| crystal | space group | case | method | calculated E$_{gap}$ [eV] |
|---|---|---|---|---|
| hexagonal Ti$_4$SiC$_2$S(11$\bar{2}$0) | P$\bar{6}$m2 | 6.2 Å film | HSE06 hybrid DFT | 0.00 |
| Mg3La3Pd2In | P-62m | (10-10) surface, 19.6 Å film | HSE06 hybrid DFT | 0.00 |
| tetragonal magnesium sulfide MgS(101) | P4$_2$/mnm | 10.5 Å film | HSE12 | 4.48 |
| tetragonal Ca-Pd-Ag compound Ca$_5$Pd$_4$Ag(110) | P4/mmm | 9.9 Å film | HSE06 hybrid DFT | 0.00 |
| Cu2InAlTe4 | I-42m | (100) surface, 6.1 Å film | HSE06 hybrid DFT | 1.68 |
| tetragonal Ba-Zn-Al-Sn compound BaZn$_2$AlSn(100) | I4mm | 6.9 Å film | GGA-PBEsol | 0.00 |
| tetragonal ordered Ta$_{0.8}$Nb$_{0.2}$Mo(110) | P4/mmm | 9.0 Å film | optB88-vdW | 0.00 |
| monoclinic Cu$_2$ZnSiS$_3$Te | Cc | - | TPSSh | 0.94 |
| rhombohedral hafnium carbide Hf$_3$C$_2$(11$\bar{2}$0) | R$\bar{3}$m | 9.8 Å film | HISS | 0.00 |
| tetragonal Mn$_2$CrGeN(100) | I4/mcm | 5.2 Å film | HSE06 hybrid DFT | 0.00 |
| monoclinic LaBiO$_2$Te | P2$_1$/m | - | Hartree-Fock | 7.34 |
| Zr4N5 | C2/m | - | HSEsol | 0.00 |